First-principles data

DFT-LDA predicts that a neutral vacant palladium site (next to 4 Cu, 6 Pd and 4 Zn) in Pd3CuZn2 [P4/mmm] (24-atom supercell, referenced to the pure elements) (remark: doubtful: it includes the strain energy of another functional's geometry) has an energy of formation of 2.16 eV. DFT (PBEsol) predicts that neutral scandium on the gallium site (10-fold site) in ScPt2Ga7 [I4/mmm] (30-atom supercell, referenced to the pure elements) has an energy of formation of -1.08 eV. PET-MAD-S 1.6 (machine-learned potential) predicts that neutral aluminum on the magnesium site in MgPtAl5 [P4/mmm] (28-atom supercell, referenced to the pure elements) has an energy of formation of 0.23 eV. DFT (r2SCAN) gives a neutral Nb vacancy in K2NbRuO6 [Fm-3m] (40-atom cell, from the pure elements) (remark: doubtful) an energy of formation of 10.49 eV. DFT (PBEsol) predicts that a neutral interstitial fluorine atom in RbSbTe2 [R3m] (28-atom supercell, referenced to the pure elements) has an energy of formation of -2.77 eV. BEEF-vdW gives a neutral vacant nickel site (site 1 of 5) in Ni7Sn8 [P2/m] (nickel-rich, 30 atoms/cell) (remark: doubtful: it includes the strain energy of another functional's geometry) an energy of formation of 0.20 eV. DFT (PBEsol) predicts that a neutral vacant strontium site in SrZn3Ga2 [P6/mmm] (36-atom supercell, referenced to the pure elements) (remark: doubtful) has an energy of formation of 2.21 eV. DFT (r2SCAN) gives neutral rhodium on the nickel site (next to 4 Nb, 4 Ni and 4 Rh) in Nb2Rh3Ni3 [Pmmm] (32-atom supercell, referenced to the pure elements) an energy of formation of -0.38 eV. PET-OMat-S (machine-learned potential) gives a neutral vacant tin site in Ag3CuCo2Sn2 [R-3m] (32-atom supercell, referenced to the pure elements) an energy of formation of 1.97 eV. MACE-MPA-0 (machine-learned potential) predicts that a neutral vacant silicon site in MgCu6Si2 [P4/mmm] (36-atom supercell, referenced to the pure elements) has an energy of formation of 0.95 eV. MACE-MPA-0 (machine-learned potential) gives a neutral vacant phosphorus site (site 3 of 3) in Al2B2P3Sb [R3m] (32-atom supercell, referenced to the pure elements) an energy of formation of 1.45 eV. MACE-MPA-0 (machine-learned potential) gives a neutral vacant manganese site (next to 4 Ir and 4 Mn) in Mn2IrAl [F-43m] (32-atom supercell, referenced to the pure elements) an energy of formation of 1.48 eV.